Calculated properties

the fifth transition state in the aqueous cleavage of the Si-Sn bond of SiH2(OH)-SnH3 (a cluster model of SiGeSn) by HF2⁻, 3 further explicit waters, etchant at 1 mol/L, associative path; at this point: 2 H transfers; B3LYP-D4/C-PCM; length of the Si–Sn bond to the leaving group 5.852 Å; abs(ν_imag) 1301 cm^-1
amorphous InGaZnO4 with a surface OH density of 6.9 nm⁻², surface Ga atom (bonded to 4 O, and to O of the adsorbate; 1.0 Å below the adsorbate-free surface's top heavy atom) beside the adsorbed product of the step O-Ti(OiPr)3* + H2O → O-Ti(OH)(OiPr)2* + iPrOH (earlier: Ti(OiPr)4 binds at O-H and loses OiPr as iPrOH), coverage 0.86 per nm²; HSE06 ΔSCF on r²SCAN+rVV10 geometries (remark: its lab check passed, but had no case like this; one small patch, and a learned potential made the glass; the surface is metastable, as it has a lower form; the product may have lower forms); XPS chemical shift of Ga 2p3/2 from the substrate component 0.34 eV
gaseous Sn(CH3NCH2)(N(CH3)2)3; ωB97M-V//ωB97X-D3(BJ); ground-state spin multiplicity 2
dissociation of Mo(NH2)(PF3)* into Mo(NH2)* and PF3* on Mo/N-terminated β-Mo2N(001); optB88-vdW//rev-vdW-DF2 (remark: this method puts whole depositions too far uphill); reaction energy for separately adsorbed reactants and products 0.38 eV
AlN (F-43m), in tension along [111], other stresses relaxed; r2SCAN; volumetric strain at a tensile strain of 15% 13.1 %; volumetric strain at a tensile strain of 16.2% 14.4 %; volumetric strain at a tensile strain of 17.5% 15.8 %
monoclinic ZrO2, scandium-for-zirconium substitution, charge 0, spin 1/2, about C1 symmetry, nucleus: Zr with 7 O at 2.05 to 2.26 Å, 2.26 Å from the atom with the most spin; r²SCAN on HSE06 geometries (remark: a lower, rearranged state exists; the isotropic part is numerically unsure by about 3 MHz; the isotropic part lacks core polarization; in a test radical the isotropic part was over 25% off the all-electron value); ⁹¹Zr isotropic hyperfine coupling constant 8.14 MHz
Ag substituting for Cu at the (112)[1-10] symmetric tilt grain boundary in θ-CuAl2, 1.21 solute atoms per nm²; LAK + Landauer transport (remark: the same calculation in r2SCAN missed its lab check on pure metals' clean boundaries; may include another fault beside the boundary; a lower structure may exist; may not be converged); excess specific resistance relative to the clean boundary 0.007 fΩ m²; resistance-area product 0.619 fΩ m²; electron reflection coefficient R (mean) 37.6 %; specific Landauer conductance (per unit area) 0.6074 ×10¹⁵ S/m²
the reaction Co(EtCp)2(g) + 5 (CH3)3CNH2(g) → Co(s) + 5 CH3C(CH2)NH2(g) + 19/2 C2H4(g); rev-vdW-DF2 (remark: this method missed its lab check, putting depositions too far uphill); reaction energy from total electronic energies 11.04 eV; Gibbs reaction energy at 200 °C, all gases at 1 bar each 3.20 eV; Gibbs reaction energy at 300 °C, all gases at 1 bar each 1.74 eV; Gibbs reaction energy at 400 °C, all gases at 1 bar each 0.30 eV
a-C:H with a hydrogen content of 36 at.% (simulation cell C96H54), reaction C=C + HBr → C(Br)-CH of one molecule with one C=C bond, mean over 3 typical bonds; r²SCAN on r²SCAN+rVV10 geometries (remark: barely checked against measurements; the glass is a bond-switching model; probably about 0.2 eV too low, to judge by coupled cluster on molecules; many such bonds gave no path); transition-state energy relative to the gas-phase molecule and pristine glass 2.09 eV
(10-14) MnCl2, reaction Mn(CH3CN)* + CH3CN(g) → Mn(CH3CN)2* at a top Mn atom (originally bonded to 5 Cl), 1.58 nm² cell; rev-vdW-DF2//r²SCAN+rVV10 (remark: not checked against measurements; a state may be metastable); reaction energy of the ligand uptake step -0.52 eV
bare β-Ga2O3(010), ligand transfer O* + Hhfac → O-H* + hfac*, which hands hfac to a top Ga atom (originally bonded to 3 O), 1.37 nm² cell; RPBE//r²SCAN+rVV10 (remark: not checked against measurements; the surface is metastable, as it has a lower form); E_product − E_reactants, with the surface in its lowest-energy form found -1.81 eV
4H-SiC (P63mc) with Cd on 2.78% of the Si sites (1.3×10²¹ cm⁻³), periodic array of neutral dopants, site beside 4 C (hexagonal), at the undoped r2SCAN lattice, site symmetry 3m, no spin-orbit coupling; r2SCAN (remark: not checked against measurements; another form is close in energy, and other methods may prefer it); calculated minimum filled-to-empty band gap E_gap of the doped material across the Brillouin-zone sampling points 0.105 eV
reaction Ta(N(CH3)2)2* → Ta(N(CH3)2)* + N(CH3)2* on Al-terminated Al3Ta(110) precovered with 17.2 Al per nm², 1.4 nm² cell; r²SCAN+rVV10//rev-vdW-DF2 (remark: the same calculation in rev-vdW-DF2 missed its lab check on clean surfaces' barriers; a lower path, on which other bonds change too, may exist; the clean surface was searched harder than the layer); ΔE_TS relative to the clean surface (gas-phase reference for both) 0.03 eV
P21/c monoclinic phase of HfO2 with Y dopants on 12.5% of cation sites and W co-dopants on 6.25%, stress-free, one quasi-random Hf26Y4W2O64 cell; HSE06 (remark: not checked against measurements); short lattice constant of the pseudocubic cell 5.158 Å; intermediate pseudocubic lattice constant 5.191 Å; longest pseudocubic axis 5.334 Å
Zn replacing Hf near the interface of an amorphous HfO2 layer on amorphous InGa3Zn2O8, 1.0 Å into the amorphous HfO2 from interface 1, at a site bonded to 5 O; HISS (remark: one site in one model; involves a charge at which the stack's own anions bond to each other; the same calculation in HSE06 missed its lab check); ε(+1/0) − E_VBM, a-InGa3Zn2O8 2.06 eV
Mn/NiSi(010) (single adatom, clean surface, Pnma setting with b shortest); RPBE (remark: the same calculation in r2SCAN+rVV10 missed its lab check on barriers; probably depends on the cell's size; the thin slab distorts; the surface is metastable, as it has a lower form); hopping diffusion barrier along the second easiest direction 1.330 eV
α-cristobalite SiO2(101) with a single-silanol density of 4.9 nm⁻², band of the bend of OH bonded to Si (mixed with the motion of the slab's own bonds; Si-O stretch of OH bonded to Si; 2 modes per cell) at the reacting site before the step O-HfCl3* + H2O2 → O-HfCl2(OOH)* + HCl (earlier: HfCl4 binds at O-H and loses Cl as HCl), 1.6 nm² cell; PBEsol (remark: such values missed their lab check in r2SCAN+rVV10; less sure, as it couples to atoms that were held); harmonic vibrational frequency (intensity-weighted average) 848 cm^-1
exchange reaction MoO2Cl2(g) + In(CH3)3(g) → MoO2(CH3)Cl(g) + In(CH3)2Cl(g); r²SCAN-D4//ωB97X-D3(BJ) (remark: not checked against measurements; DFT didn't confirm the whole path; part of the path wasn't followed, so the barrier may be higher); enthalpy barrier at 298 K for the singlet channel relative to the free reactants -12.7 kJ/mol
perovskite-phase BaZrO3 with Y occupying 1 of the Zr sites and F occupying 1 of the O sites in 8 formula units, lowest arrangement found, stress-free, space group Cm, pseudocubic axes a ≤ b ≤ c; r²SCAN+rVV10 (remark: not checked against measurements; the cell is polar, so this may be a frozen ferroelectric's response; includes local shifts around the defects); ionic polarization calculated from formal charges 1.0 μC/cm²
aqueous reaction of water with the InN model cluster InCl2(H2O)-NHIn(OH)2(H2O) that breaks the In–N bond, 3 further explicit waters, in pure water, hydrolysis; LC-ωPBE-D3(BJ)/SMD//B3LYP-D4 (remark: this method missed its lab check; the change with temperature is unreliable; the metal has fewer neighbors than in many solids, so may react far more easily than its film; the metal may hold too few waters; ωB97M-V's barriers on metals are below measured ones; forms with a further bridge, which can be much lower, were left out); log10 of the Eyring rate constant per bond (s⁻¹) in pure water at 80 °C 3.4; log10 of the Eyring rate constant per bond (s⁻¹) in pure water at 160 °C 5.1
ordered PbZr0.5Ti0.5O3 (R3m), cerium-for-titanium substitution; DD-RSH-CAM (remark: this charge state isn't settled); minimum Ce–O interatomic distance in charge state +2 2.08 Å; distance of the Ce atom from the lattice site, charge +2 0.12 Å; minimum Ce–O interatomic distance in charge state 0 2.13 Å; distance of the Ce atom from the lattice site, charge 0 0.03 Å; minimum Ce–O interatomic distance in charge state -2 2.12 Å; distance of the Ce atom from the lattice site, charge -2 0.04 Å
polar orthorhombic (Pca21) HfO2 with Se on 6.25% of the anion sites, stress-free, Hf32O60Se4 cell; r²SCAN+rVV10; direction-averaged clamped-strain static permittivity 24.4; static k value along the long a-axis at fixed strain 23.6; clamped static relative permittivity along b 24.1; static relative permittivity ε_r along the polar c-axis at constant strain 25.3
GaN(0001) with 3.8 × 10¹⁴ HF/cm² adsorbed on an initial termination of 75% Ga–NH2 and 25% Ga–NH3, removal of one surface atom as NH3(g), 1.05 nm² cell; HSE06//r²SCAN+rVV10 (remark: not checked against measurements; an upper bound; the polar slab has an unscreened field); removal energy at the easiest site found, with any ligands taken from the surface 0.12 eV
zinc-blende Ge0.5Si0.5 (F-43m), palladium-for-silicon substitution; DD-RSH-CAM (remark: less sure for a partly filled d or f shell); (+/0) thermodynamic transition level above the valence band edge 0.21 eV; donor ionization energy (+/0) 0.80 eV
beta-Si3N4, phosphorus at an interstitial site, charge +2, 1 unpaired electron; PBEsol; P self-force constant along the softest principal axis 3.3 eV/Å²; P self-force constant in the principal direction of intermediate stiffness 10.3 eV/Å²; on-site force constant of P along the stiffest direction 11.6 eV/Å²
wz-AlN with a cation-site Y concentration of 33.3%, (0001) film at +2% biaxial strain, one quasi-random Al32Y16N48 cell, uniform polarization reversal through the layered hexagonal structure; PBEsol (remark: not checked against measurements); energy barrier for polarization reversal 196.9 meV per formula unit; E_reversed − E_initial (dopants fixed in place) 0.9 meV per formula unit
tetragonal P42/nmc HfO2 co-doped with La on 6.25% of cation sites and H on 3.12% of anion sites, stress-free, one quasi-random Hf30La2O62H2 cell; r²SCAN+rVV10 (remark: the tetragonal cell is distorted, and is tetragonal only on average); effective coordination number (ECN) of H 2.4; average length of bonds to H 2.076 Å
amorphous Al2O3 between TiN(001) electrodes with 5.2 more O per nm², Ti atom (bonded to 5 O at 1.75 to 2.18 Å and 1 N at 2.06 Å; bonded to the added O; 1.9 Å into the amorphous Al2O3 from the electrode's outer plane) at interstitial O (1.7 Å into the amorphous Al2O3 from the electrode's outer plane) in a stack; r2SCAN (remark: one small model of the interface; the stack has a lower, rebuilt form; includes a wider rearrangement of the stack; atoms move off their sites); topological (Bader) charge of Ti in the ground state 2.27 e; number of electrons gained by the core-ionized atom in bands within ~1 eV of E_F 0.94
Ta at the Rh/TiN coincidence phase boundary with (111) planes facing each other and Ti-terminated TiN, one solute atom per 1.00 nm², matched at 16:13 surface cells, rotated by 13.9°, TiN strained by -0.4% and -0.4%; RPBE (remark: the same calculation in r2SCAN missed its lab check; an idealized interface, with no sites tried inside the TiN; the conductor would break within itself first); Δ(2γ_int) per solute atom in the Rice-Wang model, solute on the Rh fracture surface (negative = embrittling) -0.44 eV
exchange reaction PtHCl(CO)2(g) + SiH4(g) → PtH2(CO)2(g) + SiH3Cl(g); transition-state theory with Eckart tunneling on PBE0-D3(BJ)//ωB97X-D3(BJ) (remark: not checked against measurements); common logarithm of the high-pressure limiting rate coefficient in cm³ molecule⁻¹ s⁻¹ at 100 °C -23.2; common logarithm of the high-pressure limiting rate coefficient in cm³ molecule⁻¹ s⁻¹ at 200 °C -21.0; common logarithm of the high-pressure limiting rate coefficient in cm³ molecule⁻¹ s⁻¹ at 300 °C -19.6; common logarithm of the high-pressure limiting rate coefficient in cm³ molecule⁻¹ s⁻¹ at 400 °C -18.6
reaction Ir(Me-amd)(CO)2* → Ir(CO)2* + Me-amd* on Ir(111) precovered with 5.6 NH per nm², 1.61 nm² cell, Me-amd: N,N'-dimethylacetamidinate; harmonic transition-state theory on rev-vdW-DF2 (remark: this method missed its lab check on clean surfaces' barriers; the layer has a lower arrangement that the search missed; the layer rearranges into a higher form than its reference, and a lower one may exist; the search may have missed a lower arrangement of the layer; may be too fast, as any rise to the separated fragments isn't counted); log10(k_f/s⁻¹) at 200 °C 9.7; log10(k_f/s⁻¹) at 300 °C 10.4; log10(k_f/s⁻¹) at 400 °C 10.9; log10 of the reactive sticking probability at 300 °C, assuming no blocking by the layer 0.0
formation of cyclo[C(CHCH)CHCHCHCH]* and O* from cyclo[C(CHCHO)CHCHCHCH]* on the Rh(100) facet; harmonic transition-state theory on RPBE//rev-vdW-DF2; log10(k_f/s⁻¹) at 200 °C -1.5; log10(k_f/s⁻¹) at 300 °C 1.0; log10(k_f/s⁻¹) at 400 °C 2.7; log10 of the reverse rate constant in s⁻¹ at 300 °C, per site at unit coverages 1.2; log10 of the reaction probability per incident gas molecule at 300 °C 0.0